Calculations on CdCl2·2H2O (C2/m) with r2SCAN+rVV10 yield an electron effective mass at 29° from c* of 0.35 m0, an electron mass 3° off the [10−1] direction of 0.40 m0 and a m$_{e}$* along b of 0.48 m0.

Calculations on tetragonal ZrPtH (P4/nmm) with r2SCAN yield a mean atomic volume of 13 Å³/atom.

With r2SCAN, we obtain for tetragonal Ba$_{2}$NiPt$_{4}$Sb$_{3}$ (P-4m2) a plasma energy ħω_p of 2.95 eV, an rms Fermi velocity ⟨v_F²⟩^(1/2) of 4.17 ×10⁵ m/s, a figure of merit ρ$_{0λ}$ of 25.7 ×10⁻¹⁶ Ω m², a lowest plasma frequency ω$_{p}$ of 1.41 eV, a largest principal value of ω$_{p}$ of 3.48 eV and a figure of merit ρλ along the optimal transport axis of 19.0 ×10⁻¹⁶ Ω m².

With r2SCAN+rVV10, we obtain for monoclinic Ba$_{2}$In$_{2}$SnBi$_{4}$ (C2/m) an ε″ (interband, 3 eV) of 16 and an ε″ (interband, 5 eV) of 5.2.

With HSE06 + spin-orbit coupling, we obtain for monoclinic Cu$_{2}$HgSnTeSe$_{3}$ (Cm) a m$_{h}$* in the heaviest direction of 1.2 m0, a hole DOS mass m$_{dh}$ of 0.48 m0 and a hole effective density of states (Nv) at 300 K of 8.3e+18 cm^-3.

Calculations on Mn5Ga (Cmmm) with r2SCAN + spin-orbit coupling yield a magnetic anisotropy energy density of 0.075 MJ/m³ and a MCA energy of 0.0082 meV per magnetic atom.

With r2SCAN, we obtain for rhombohedral Y$_{3}$Rh$_{8}$Cu (R3m) a mean atomic volume of 17 Å³/atom.

With r2SCAN, we obtain for rhombohedral Mg$_{4}$Ag$_{2}$Al (R-3m) a shortest Mg–Ag bond length of 2.74 Å and a shortest Mg–Al bond length of 2.91 Å.

Calculations on triclinic C$_{13}$H$_{13}$BrO$_{4}$S (P-1) with r2SCAN+rVV10 yield a ⟨V$_{Bader}$⟩(C) of 9.4 Å³, a ⟨V$_{Bader}$⟩(H) of 6.5 Å³, a ⟨V$_{Bader}$⟩(O) of 16.0 Å³, a ⟨V$_{Bader}$⟩(S) of 16.5 Å³ and a ⟨V$_{Bader}$⟩(Br) of 36.4 Å³.

With r2SCAN+U+rVV10, we obtain for monoclinic NpTiCl$_{6}$ (C2/m) a saturation magnetization of 0.27 T.

Calculations on tetragonal Sr$_{2}$Pd$_{3}$AuBi$_{4}$ (P-4m2) with r2SCAN+rVV10 yield a ⟨V$_{Bader}$⟩(Sr) of 20.8 Å³, a ⟨V$_{Bader}$⟩(Pd) of 24.2 Å³, a ⟨V$_{Bader}$⟩(Au) of 26.5 Å³ and a ⟨V$_{Bader}$⟩(Bi) of 29.0 Å³.

Calculations on orthorhombic YCo$_{2}$GeC (Cmcm) with r2SCAN yield a shortest Co–C bond length of 1.74 Å, a shortest Co–Ge bond length of 2.39 Å and a shortest Y–C bond length of 2.59 Å.

Calculations on trigonal Ra$_{3}$MgTa$_{2}$O$_{9}$ (P-3m1) with r2SCAN yield a per-atom electron population of the occupied Ta(5d) states of 2.4, a tantalum 5d band centre (filled states only, valence band top at zero) of -3.06 eV, a per-atom electron population of the occupied O(2p) states of 5.1 and an oxygen 2p band centre (filled states only, valence band top at zero) of -1.74 eV.

With r2SCAN+rVV10 shifted to the HSE06 gap, we obtain for tetragonal Rb$_{2}$MgSnS$_{4}$ (I-4) a threshold energy for direct absorption of 1 per micrometer of 3.65 eV, a calculated E$_{onset}$ − E$_{g}$ of 0.07 eV, a threshold energy for direct absorption of 10 per micrometer of 4.12 eV, an optical absorption coefficient for vertical transitions at a wavelength of 589 nm of 0.00 per μm and an ideal solar cell efficiency η (thickness L = 0.5 μm, direct absorption) of 0.7 %.

Calculations on Ti2PtIn (P4/mmm) with r2SCAN yield a ⟨V$_{Bader}$⟩(Ti) of 11.6 Å³, a ⟨V$_{Bader}$⟩(Pt) of 25.5 Å³ and a ⟨V$_{Bader}$⟩(In) of 19.8 Å³.

Calculations on hexagonal ScMn$_{6}$Sn$_{2}$Ge$_{4}$ (P6/mmm) with r2SCAN yield an unsigned on-site spin magnetic moment (Mn, w/ SOC) of 2.53 Bohr magnetons.

With r2SCAN, we obtain for cubic Tl$_{4}$Pa$_{3}$SbO$_{12}$ (Im-3m) a shortest Sb–O bond length of 2.04 Å, a shortest Pa–O bond length of 2.15 Å and a shortest Tl–O bond length of 3.04 Å.

Calculations on tetragonal Pd$_{5}$AuSi (P4/mmm) with r2SCAN yield a ħω_p (intraband, unscreened) of 5.69 eV, a minimum Drude plasma frequency over polarization directions of 4.66 eV, a Q$_{LSP}$ (−ε′/ε″) at 633 nm of 0.40, a solar absorptance of an opaque sample of 37 %, a visible light transmittance of a 10 nm film of 29 % and a spectral extent of optical hyperbolicity of 0.00 eV.

With r2SCAN, we obtain for orthorhombic Ba$_{2}$MgRh$_{2}$ (Immm) a plasma energy ħω_p of 3.60 eV, an rms Fermi velocity ⟨v_F²⟩^(1/2) of 6.19 ×10⁵ m/s, a figure of merit ρ$_{0λ}$ of 23.9 ×10⁻¹⁶ Ω m², a lowest plasma frequency ω$_{p}$ of 3.31 eV, a largest principal value of ω$_{p}$ of 3.82 eV and a figure of merit ρλ along the optimal transport axis of 21.2 ×10⁻¹⁶ Ω m².

With r2SCAN, we obtain for V2Rh3Pt3 (P-6m2) an optical dielectric constant (real part, 633 nm) of 5.6 and an optical dielectric constant (imaginary part, 633 nm) of 60.

With r2SCAN+U, we obtain for monoclinic Mg$_{2}$TaVO$_{6}$ (P2$_{1}$/m) an electron effective mass at 43° from c* of 1.4 m0 and a m$_{e}$* along b of 1.7 m0.

Calculations on Y3Pd2 (P4/mbm) with r2SCAN yield a colour parameter L* of 79, an a* value of -1, a CIELAB b* of 9 and a chroma C* of 9.

Calculations on triclinic C$_{11}$H$_{14}$N$_{4}$O$_{7}$ (P-1) with r2SCAN+rVV10 yield a ⟨V$_{Bader}$⟩(C) of 8.4 Å³, a ⟨V$_{Bader}$⟩(H) of 5.6 Å³, a ⟨V$_{Bader}$⟩(O) of 16.0 Å³ and a ⟨V$_{Bader}$⟩(N) of 7.7 Å³.

Calculations on tetragonal RbNaTl$_{2}$Cl$_{8}$ (I-4) with r2SCAN+rVV10 yield a ⟨V$_{Bader}$⟩(Rb) of 25.6 Å³, a ⟨V$_{Bader}$⟩(Na) of 10.4 Å³, a ⟨V$_{Bader}$⟩(Tl) of 20.3 Å³ and a ⟨V$_{Bader}$⟩(Cl) of 32.9 Å³.